Calculated properties

Task: estimate the hybrid DFT (HSE06) result for In1 Se8 Ti5 (C2/m, No. 12).
Answer: calculated electronic band gap 0.50 eV

Q: What does hybrid DFT (HSE06) give for C9H7FeO4 (P-1, No. 2)?
A: The calculated electronic band gap is 3.16 eV.

Task: estimate the hybrid DFT (HSE06) result for Np2 Rb3 Se6 Tl1 (C2/m, No. 12).
Answer: calculated electronic band gap 1.24 eV

Q: What does hybrid DFT (HSE06) give for Be2 F8 K1 V1 (R-3, No. 148)?
A: The calculated electronic band gap is 3.82 eV.

Q: What does hybrid DFT (HSE06) give for Pr2US5 (Pnma) (remark: 4f levels left out)?
A: The calculated electronic band gap is 1.54 eV.

Task: estimate the DFT (r2SCAN) result for Li5 Na2 Sn4 (R-3m, No. 166).
Answer: calculated electronic band gap 0.00 eV

Q: What does hybrid DFT (HSE06) give for C8H20N2O4 (P-1, No. 2)?
A: The calculated electronic band gap is 5.48 eV.

Q: What does hybrid DFT (HSE06) give for Ca2 Mn3 O12 Sr2 Ti1 (Pm, No. 6)?
A: The calculated electronic band gap is 2.10 eV.

Q: What does hybrid DFT (HSE06) give for Bi2 Ca4 Sn1 (C2/m, No. 12)?
A: The calculated electronic band gap is 0.00 eV.

Task: estimate the DFT (r2SCAN) result for Au8 Bi3 Ca1 (R3m, No. 160).
Answer: calculated electronic band gap 0.00 eV

Q: What does hybrid DFT (HSE06) give for spinel CdSc2Se4?
A: The calculated electronic band gap is 1.35 eV.

Q: What does DFT (r2SCAN) give for H1 Lu1 O1 Se1 (P2_1/m, No. 11)?
A: The calculated electronic band gap is 2.59 eV.

Q: What does hybrid DFT (HSE06) give for Cl2 Cu2 O4 Sr3 (I4/mmm, No. 139)?
A: The calculated electronic band gap is 2.45 eV.

Q: What does hybrid DFT (HSE06) give for K1 Na1 Nb2 O6 (Pm, No. 6)?
A: The calculated electronic band gap is 3.35 eV.

Task: estimate the hybrid DFT (HSE06) result for Mn1 Na2 Sc1 Te4 (P2/m, No. 10).
Answer: calculated electronic band gap 0.00 eV

Task: estimate the hybrid DFT (HSE06) result for Cl4 Na1 Yb1 (P2/c, No. 13).
Answer: calculated electronic band gap 3.25 eV

Task: estimate the hybrid DFT (HSE06) result for Al1 Ir1 Mg1 Ti1 (F-43m, No. 216).
Answer: calculated electronic band gap 1.62 eV

Q: What does r2SCAN+rVV10 give for BaLaAgCl6 (P-31c)?
A: The calculated electronic band gap is 3.86 eV.

Task: estimate the DFT (r2SCAN) result for Mg2 Y1 (Fd-3m, No. 227).
Answer: calculated electronic band gap 0.00 eV

Task: estimate the DFT (r2SCAN) result for Ba2 Pt2 Sn1 (C2/c, No. 15).
Answer: calculated electronic band gap 0.00 eV

Task: estimate the DFT (r2SCAN) result for FrK4F5 (C2/m).
Answer: calculated electronic band gap 6.23 eV

Q: What does hybrid DFT (HSE06) give for Zn3(AsO4)2·4H2O (P-1)?
A: The calculated electronic band gap is 5.19 eV.

Task: estimate the DFT (r2SCAN) result for Ca1 H4 Li2 (I4_1/amd, No. 141).
Answer: calculated electronic band gap 2.64 eV

Q: What does hybrid DFT (HSE06) give for Cr1 Te5 (P2/m, No. 10)?
A: The calculated electronic band gap is 0.00 eV.